Computed values

## La₂Ni₄AlSi₃ in P4̄m2, tetragonal
DFT (r2SCAN) results
⟨V_Bader⟩(La): 19.9 Å^3
⟨V_Bader⟩(Ni): 16.2 Å^3
⟨V_Bader⟩(Al): 8.7 Å^3
⟨V_Bader⟩(Si): 16.8 Å^3

## Ca₂YAgAu₂In₃ in Amm2, orthorhombic
DFT (r2SCAN) results
density of states at the Fermi level: 0.62 per eV per atom

## Ba2Ru2P2N in C2/m
DFT (r2SCAN) results
interband part of Im ε(ω) at a photon energy of 0.5 eV: 37
interband part of Im ε(ω) at a photon energy of 0.75 eV: 27
interband part of Im ε(ω) at a photon energy of 1 eV: 21
interband part of Im ε(ω) at a photon energy of 1.25 eV: 19
interband part of Im ε(ω) at a photon energy of 1.5 eV: 15
interband part of Im ε(ω) at a photon energy of 2 eV: 11

## KAc(NH₂)₄ in C2/c, monoclinic
DFT (r2SCAN) results
volume: 12.8 Å^3/atom

## ordered CdSiAs₀.₅P₁.₅ in C2, monoclinic
DFT (r2SCAN) results
compression modulus: 79 GPa

## Sc₂Pd₃Si₅ in Ibam, orthorhombic
DFT (r2SCAN) results
Sc 3d projected DOS at the Fermi level (states/eV per Sc atom): 0.54
Pd 4d projected DOS at the Fermi level (states/eV per Pd atom): 0.14
Si 3p projected DOS at the Fermi level (states/eV per Si atom): 0.20

## Ca₂Au₅Si in I4mm, tetragonal
DFT (r2SCAN) results
DOS at E_F with SOC: 0.30 per eV per atom

## MgFe₆Ge₄ in R3̄m, rhombohedral
DFT (r2SCAN) results
density of states at the Fermi level: 0.35 per eV per atom